DFT results

[PET-OMAD-S (machine-learned potential)] w-BN (space group P6_3mc): elastic constant C44 = 313.8 GPa, maximum phonon frequency at Γ (simulation cell) = 1130 cm^-1, Poisson's ratio (Voigt–Reuss–Hill average) = 0.128, v_L (polycrystal) = 15.54 km/s, polycrystalline transverse sound velocity = 10.14 km/s, Θ_D (elastic) = 1835 K; vs lab value: longitudinal speed of sound 16000 m/s, or 16 km/s (wurtzite, orientational average, inelastic X-ray scattering), transverse speed of sound 11450 m/s (wurtzite, orientational average, inelastic X-ray scattering), Debye temperature 1400 K (wurtzite, 300 K); BN (cubic, F-43m): Poisson's ratio 0.15
[GGA-PBEsol] Sr4SO3 (space group Pm-3m): atomic volume = 19.8 A^3/atom
[SevenNet-l3i5 (machine-learned potential)] MgGeN2 (space group P3m1) (remark: without LO-TO splitting): highest-frequency Γ mode without LO–TO splitting = 778 cm^-1
[GGA-PBEsol] ScGaAlN3 (space group I4mm), +3% shear strain between [110] and [001]: lowest Γ-point phonon frequency excluding acoustic modes (imaginary reported as negative) = 136.5 cm^-1, average lattice thermal conductivity at 300 K = 5.089 W m⁻¹ K⁻¹, κ_L (⊥ c, 300 K) = 5.952 W m⁻¹ K⁻¹, c-axis component of the lattice thermal conductivity tensor at 300 K = 3.362 W m⁻¹ K⁻¹, mean κ_lat of the monoisotopic crystal at T = 300 K = 5.095 W m⁻¹ K⁻¹